First-principles data

Compound  Theory  Remark  Result
free-standing 1T-HfSe2 monolayer with H at the Se site  HSE06  depends on the cell's size; a lower bound, as the guest's own compounds aren't counted; not checked against measurements  ΔEf, neutral charge state, Hf-rich, H supplied by H2 gas 0.26 eV; ΔEf, neutral charge state, Se-rich, H supplied by H2 gas 2.59 eV
vanadium on Mo's site beside an adatom of H in free-standing monolayer 2H-MoS2  r2SCAN+rVV10  not checked against measurements  formation energy when neutral (from bcc V, H2 gas and bcc Mo) 0.27 eV
N adsorbed on free-standing monolayer 1T-SnS2  HSE06  the same atoms are lower as another defect; not checked against measurements  defect formation energy in the neutral charge state, with the chemical potential set by N2 gas 2.97 eV
Se-site substitutional OH in a single layer of InSe in vacuum  r2SCAN+rVV10  not checked against measurements  formation energy when neutral (from O2 gas, H2 gas and solid Se) -0.60 eV
F replacing one Se atom in an isolated Janus MoSSe monolayer of 2H type  rev-vdW-DF2  not checked against measurements  zero-charge defect formation energy, reservoirs F2 gas and elemental solid Se -0.88 eV
As on S's site in free-standing monolayer 1T-ZrS2  r2SCAN+rVV10  a lower bound, as the guest's own compounds aren't counted; not checked against measurements  formation energy of the neutral defect (Zr-rich, As from solid As) 0.48 eV; formation energy of the neutral defect (S-rich, As from solid As) 3.08 eV
freestanding 2H-phase WS2 monolayer with one W atom replaced by Nb under 2% in-plane biaxial tension  HSE06  not checked against measurements  E_f (q = 0) relative to bcc Nb and bcc W -0.88 eV
free-standing 1T-HfS2 monolayer with Sn at the Hf site  HSE06  not checked against measurements  formation energy when neutral (from α-Sn and hcp Hf) 4.43 eV
free-standing 1T-PtS2 monolayer with H at the S site  r2SCAN+rVV10  not checked against measurements  neutral formation energy from H2 gas and α-S 2.00 eV
substitutional Ga on the Sn site in a freestanding puckered SnS monolayer  r2SCAN+rVV10  not checked against measurements  formation energy in the 0 charge state from solid Ga and α-Sn 0.53 eV
O_Se in free-standing monolayer penta-PdSe2  HSE06  a hybrid suits the metal reservoir poorly; not checked against measurements  zero-charge defect formation energy, reservoirs O2 gas and elemental solid Se 0.43 eV
Se adatom on a freestanding 2H-WSe2 monolayer  r2SCAN+rVV10  not checked against measurements  uncharged defect formation energy with solid selenium as the reservoir 1.44 eV; zero-charge formation energy in W-rich growth conditions 2.25 eV; zero-charge formation energy in Se-rich growth conditions 1.44 eV
Mo on an outer site of N in free-standing monolayer MoSi2N4  r2SCAN+rVV10  not checked against measurements  formation energy when neutral (from bcc Mo and N2 gas) 7.58 eV
P on As's site in free-standing monolayer arsenene (buckled honeycomb)  HSE06  not checked against measurements  formation energy when neutral (from black P and solid As) 0.13 eV; formation energy when neutral (with As from the monolayer itself and the rest from the elements) 0.10 eV
an adatom of Cl on free-standing monolayer 2H-MoSe2  HSE06  not checked against measurements  defect formation energy in the neutral charge state, with the chemical potential set by Cl2 gas 0.59 eV
substitutional N on the S site in a freestanding puckered GeS monolayer  HSE06  not checked against measurements  neutral formation energy from N2 gas and α-S 2.19 eV
C on Te's site in free-standing monolayer 2H-WTe2  HSE06  not checked against measurements  formation energy when neutral (from graphite and solid Te) 2.40 eV
Zr adsorbed on free-standing monolayer 1T-ZrSe2  rev-vdW-DF2  depends on the cell's size; not checked against measurements  charge-neutral formation energy, hcp Zr reference 0.47 eV; zero-charge formation energy in Zr-rich growth conditions 0.47 eV; zero-charge formation energy in Se-rich growth conditions 4.37 eV
free-standing 1T-SnSe2 monolayer with Bi at the Sn site  r2SCAN+rVV10  not checked against measurements  formation energy in the 0 charge state from solid Bi and α-Sn 1.10 eV
Co_Mo in free-standing monolayer 2H-MoTe2  rev-vdW-DF2  not checked against measurements  uncharged-defect formation energy (μ_Co from hcp Co, μ_Mo from bcc Mo) 1.92 eV
free-standing 1T-PtSe2 monolayer with Fe at the Pt site  r2SCAN+rVV10  a lower bound, as the guest's own compounds aren't counted; not checked against measurements  formation energy of the neutral defect, Pt-rich, relative to body-centred cubic Fe 0.79 eV; formation energy of the neutral defect, Se-rich, relative to body-centred cubic Fe -0.27 eV
Na_B defect in a freestanding h-BN monolayer  HSE06  a lower bound, as the guest's own compounds aren't counted; not checked against measurements  formation energy of the neutral defect, B-rich, relative to body-centred cubic Na 7.61 eV; formation energy of the neutral defect, N-rich, relative to body-centred cubic Na 4.94 eV
oxygen atom replacing selenium in a free-standing GaSe monolayer  HSE06  not checked against measurements  zero-charge defect formation energy, reservoirs O2 gas and elemental solid Se -1.05 eV
carbon occupying one chlorine site in a single layer of β-ZrNCl in vacuum  HSE06  not checked against measurements  formation energy when neutral (from graphite and Cl2 gas) 6.68 eV